Calculated properties

- Nb₂Ir₂GaGe (No. 115): DFT (PBE) density 10.78 g/cm³, energy above competing phases 46 meV/atom, cohesive energy 6.33 eV/atom, states at Fermi level 1.01 per eV per atom
- SrMn2Sb2 (P-3m1): DFT (r2SCAN) density 5.18 g/cm³, energy above competing phases -69 meV/atom, cohesive energy 3.35 eV/atom
- Cs₂Tl₂IBr₃ (No. 166): r²SCAN+rVV10 density 5.06 g/cm³, cohesive energy 2.93 eV/atom
- inverse spinel Co₂MnO₄ (No. 74): r²SCAN+U density 5.42 g/cm³, energy above competing phases 10 meV/atom
- NaY₂InS₄ (No. 10): r²SCAN+rVV10 density 3.81 g/cm³, energy above competing phases 61 meV/atom, cohesive energy 4.96 eV/atom
- CaSiP₂ (No. 122): r²SCAN+rVV10 density 2.53 g/cm³, energy above competing phases 30 meV/atom, cohesive energy 4.33 eV/atom
- VWC₂ (No. 160): DFT (PBE) density 11.01 g/cm³, energy above competing phases 50 meV/atom, cohesive energy 7.66 eV/atom, states at Fermi level 0.41 per eV per atom
- BaCuSi2P3 (P21/m): DFT (r2SCAN) density 3.80 g/cm³, energy above competing phases 9 meV/atom, cohesive energy 4.22 eV/atom